[HSE06] tetragonal silver zinc aluminum selenide (AgZn2AlSe4) [I-42m, #121]: theoretical width of the largest electronic gap close to EF = 2.212 eV, theoretical HOMO-LUMO energy gap ΔEHL = 2.212 eV
[vdW-DF-cx] monoclinic hafnium titanium oxide (HfTiO) [P2/m, #10]: theoretical bandgap = 0.00 eV
[r²SCAN] Sc2Pd3Sn2 [R3m], neutral Pd vacancy (14-fold site), 28-atom cell: average outward displacement of the defect's nearest neighbors = -0.033 Å, largest atomic shift in the host crystal = 0.070 Å
[PBEsol] rhombohedral SnGeSeTe [R3m, #160], (11-20) slab, thickness t = 4.2 Å: theoretical bandgap = 0.74 eV
[vdW-DF-cx] Cs3HSe2O8 [C2/m]: formation energy per atom = -1.33 eV atom⁻¹
[r²SCAN] trigonal In2AlPAs2 [P3m1, #156], neutral In antisite on the As site (site 2 of 4), simulation box of 48 atoms (remark: doubtful): total magnetization of the cell = 0.222 μB, maximum site-projected spin moment = 0.030 μB
[HSE06] tetragonal Pt-Hg compound PtHg [P4/mmm, #123] (remark: doubtful: it includes the strain energy of another functional's geometry): formation energy per atom = -0.14 eV atom⁻¹
[optB88-vdW] monoclinic titanium tin carbide (Ti3SnC) [C2/m, #12], vanadium-for-Ti substitution (site 2 of 2), 1/18 substitution: D(E) averaged from about 0.4 eV below to about 0.4 eV above EF = 0.961 states/eV per atom
[HSE06] orthorhombic GaAl2PSb2 [Imm2, #44], (100) slab, thickness t = 10.5 Å: theoretical min. direct gap = 1.528 eV
[r²SCAN] hexagonal Mg-Y-Au-Cu compound Mg3Y3AuCu2 [P-62m, #189], (10-10) slab, thickness t = 6.4 Å: D(E) averaged from about 0.2 eV below to about 0.2 eV above EF = 0.959 states/eV per atom
[LDA] monoclinic Pt2S3Se [P21/m, #11]: theoretical min. direct gap = 0.626 eV
[optB88-vdW] rhombohedral Sr-Ni-Cu-Zn compound SrNiCuZn [R3m, #160], Pt-for-Ni substitution, 1/8 substitution (remark: doubtful: it includes the strain energy of another functional's geometry): energy of substitution = -1.18 eV